Calculated properties

With transition-state theory on r²SCAN+rVV10, we obtain for the reaction [C4H9N]H* + HfCl4 → [C4H9N]HfCl3* + HCl at a full inhibitor layer of butylamine (bound by BuNH2 → C4H10N* + ½ H2; 2.5 per nm²) on bare Ru(0001) (1.57 nm² cell, gas at 10 Pa) (remark: not checked against measurements; from a constrained structure, not a true saddle; the products lie above the transition state; the separated products may be too high; with estimated vibrations) a log10 of net reaction events per site per second at 150 °C, disregarding competing reactions of -13.5, a log10 of net reaction events per site per second at 250 °C, disregarding competing reactions of -10.6 and a log10 of net reaction events per site per second at 350 °C, disregarding competing reactions of -8.6.
Calculations on the reaction MoO2Cl* + H2 → MoHO2* + HCl on amorphous HfO2 at 6.7 OH per nm² with surface O-MoO2Cl* formed via O-H* + MoO2Cl2 → O-MoO2Cl* + HCl (supercell area 1.19 nm², p_gas = 10 Pa) with transition-state theory on optB88-vdW//r²SCAN+rVV10 (remark: not checked against measurements; no saddle was found; one patch of a glass that a learned potential made) yield a log10 of net reaction events per site per second at 150 °C, disregarding competing reactions of -12.5, a log10 of net reaction events per site per second at 250 °C, disregarding competing reactions of -9.5, a log10 of net reaction events per site per second at 350 °C, disregarding competing reactions of -7.4 and a log10 of net reaction events per site per second at 450 °C, disregarding competing reactions of -5.9.
With transition-state theory on rev-vdW-DF2//r²SCAN+rVV10, we obtain for the reaction HfCl4 → HfCl3* + Cl* at a full inhibitor layer of p-toluidine (bound by toluidine → C7H8N* + ½ H2; 2.0 per nm²) on pristine W(110) (supercell area 1.48 nm², p_gas = 10 Pa) (remark: not checked against measurements; an unconfirmed saddle; the product can fall back, so it assumes a further step that takes 1 s; with estimated vibrations) a log10 of net reaction events per site per second at 150 °C, disregarding competing reactions of -7.9, a log10 of net reaction events per site per second at 250 °C, disregarding competing reactions of -9.0 and a log10 of net reaction events per site per second at 350 °C, disregarding competing reactions of -9.8.
Calculations on the reaction [C4H9O3P]H* + RuCp2 → [C4H9O3P]Ru(C5H5)* + CpH (RuCp2 = bis(cyclopentadienyl)ruthenium) at a full inhibitor layer of butylphosphonic acid (bound by BuPO3H2 → PC4H10O3* + ½ H2; 5.4 per nm²) on pristine Cu(111) (supercell area 1.48 nm², p_gas = 10 Pa) with transition-state theory on rev-vdW-DF2//r²SCAN+rVV10 (remark: not checked against measurements; from a constrained structure, not a true saddle; the final products' energy is unknown; with estimated vibrations) yield a log10 of net reaction events per site per second at 150 °C, disregarding competing reactions of -68.4, a log10 of net reaction events per site per second at 250 °C, disregarding competing reactions of -55.2 and a log10 of net reaction events per site per second at 350 °C, disregarding competing reactions of -46.3.
With transition-state theory on rev-vdW-DF2//r²SCAN+rVV10, we obtain for the reaction O-H* + MoO2Cl2 → O-MoO2Cl* + HCl at a full inhibitor layer of trimethoxy(phenyl)silane (bound by SiPh(OMe)3 + H* → SiC8H11O2* + CH4O; 2.1 per nm²) on a-SiO2 (4.1 OH/nm²) (supercell area 1.45 nm², p_gas = 10 Pa) (remark: not checked against measurements; one patch of a glass that a learned potential made; the slab has a lower form; with estimated vibrations) a log10 of net reaction events per site per second at 250 °C, disregarding competing reactions of -1.2, a log10 of net reaction events per site per second at 400 °C, disregarding competing reactions of -1.2 and a log10 of net reaction events per site per second at 550 °C, disregarding competing reactions of -1.1.
Calculations on the reaction [C5H5N]H* + Ru(EtCp)2 → [C5H5N]Ru(EtCp)* + EtCpH (Ru(EtCp)2 = bis(ethylcyclopentadienyl)ruthenium) at a full inhibitor layer of pyridine (bound by pyridine + H* → C5H6N*; 1.4 per nm²), less one molecule per cell, on amorphous TiO2 with 4.1 OH per nm² (1.46 nm² cell, gas at 10 Pa) with transition-state theory on optB88-vdW//r²SCAN+rVV10 (remark: not checked against measurements; one patch of a glass that a learned potential made; with estimated vibrations) yield a log10 of net reaction events per site per second at 150 °C, disregarding competing reactions of -11.9, a log10 of net reaction events per site per second at 250 °C, disregarding competing reactions of -9.9 and a log10 of net reaction events per site per second at 350 °C, disregarding competing reactions of -8.5.
Calculations on the reaction [C2H5O]* + Hf(NMe2)4 → NMe2* + [C2H5O]Hf(NMe2)3 (Hf(NMe2)4 = tetrakis(dimethylamido)hafnium) at a full inhibitor layer of ethanol (bound by EtOH → C2H5O* + ½ H2; 5.9 per nm²), less one molecule per cell, on pristine Mo(110) (supercell area 1.54 nm², p_gas = 10 Pa) with transition-state theory on optB88-vdW//r²SCAN+rVV10 (remark: not checked against measurements; from a constrained structure, not a true saddle; the reference layer relaxed to a lower form; the separated products may be too high; the top may be a constrained point on the way into the layer; with estimated vibrations) yield a log10 of net reaction events per site per second at 150 °C, disregarding competing reactions of -27.4, a log10 of net reaction events per site per second at 250 °C, disregarding competing reactions of -23.4 and a log10 of net reaction events per site per second at 350 °C, disregarding competing reactions of -20.6.
With transition-state theory on ωB97M-V//r²SCAN+rVV10, we obtain for the reaction [C2H3O2]* + Mo(CO)6 → [C2H3O2]Mo(CO)5* + CO at a full inhibitor layer of acetic acid (bound by AcOH + NH2* → C2H3O2* + NH3; 4.3 per nm²), less one molecule per cell, on amorphous Si3N4 with 4.3×10¹⁴ cm⁻² NH2 and 4.3×10¹⁴ cm⁻² NH (supercell area 1.16 nm², p_gas = 10 Pa) (remark: not checked against measurements; its edge-sharing tetrahedra may be unusually reactive; one patch of a glass that a learned potential made; the slab has a lower form; with estimated vibrations) a log10 of net reaction events per site per second at 150 °C, disregarding competing reactions of -7.1, a log10 of net reaction events per site per second at 250 °C, disregarding competing reactions of -5.7 and a log10 of net reaction events per site per second at 350 °C, disregarding competing reactions of -4.7.
With transition-state theory on optB88-vdW//r²SCAN+rVV10, we obtain for the reaction O-H* + MoCl5 → O-MoCl4* + HCl at a full inhibitor layer of hexafluoroacetylacetone (enol) (bound by Hhfac + OH* → C5HO2F6* + H2O; 2.7 per nm²) on a-Al2O3 (7.2 OH/nm²) (supercell area 1.11 nm², p_gas = 10 Pa) (remark: not checked against measurements; one patch of a glass that a learned potential made; the slab has a lower form; with estimated vibrations) a log10 of net reaction events per site per second at 250 °C, disregarding competing reactions of -20.6, a log10 of net reaction events per site per second at 400 °C, disregarding competing reactions of -16.5 and a log10 of net reaction events per site per second at 550 °C, disregarding competing reactions of -13.9.
Calculations on the reaction O-H* + RuCpEt(CO)2 → O-Ru(C5H5)(CO)2* + C2H6 (RuCpEt(CO)2 = dicarbonyl(cyclopentadienyl)(ethyl)ruthenium) on Cu2O(100) with 5.6 bridging OH/nm² (model of native copper oxide) (supercell area 1.43 nm², p_gas = 10 Pa) with transition-state theory on HSE06-D3(BJ)//r²SCAN+rVV10 (remark: r2SCAN+rVV10 missed its lab check on sticking probabilities; with estimated vibrations) yield a log10 of net reaction events per site per second at 150 °C, disregarding competing reactions of -15.9, a log10 of net reaction events per site per second at 250 °C, disregarding competing reactions of -13.2, a log10 of net reaction events per site per second at 350 °C, disregarding competing reactions of -11.4 and a log10 of net reaction events per site per second at 450 °C, disregarding competing reactions of -10.0.
Calculations on the reaction Ru(dmbd)(CO)3 → Ru(CO)3* + dmbd* (Ru(dmbd)(CO)3 = tricarbonyl(2,3-dimethylbutadiene)ruthenium) at a full inhibitor layer of aniline (bound by aniline → C6H6N* + ½ H2; 4.5 per nm²) on TiN (100), bare (supercell area 1.78 nm², p_gas = 10 Pa) with transition-state theory on rev-vdW-DF2//r²SCAN+rVV10 (remark: not checked against measurements; from a constrained structure, not a true saddle; its electronic state is in doubt; the final products' energy is unknown; the inhibitors move aside, over an unknown barrier; with estimated vibrations) yield a log10 of net reaction events per site per second at 150 °C, disregarding competing reactions of -73.3, a log10 of net reaction events per site per second at 250 °C, disregarding competing reactions of -59.9 and a log10 of net reaction events per site per second at 350 °C, disregarding competing reactions of -50.8.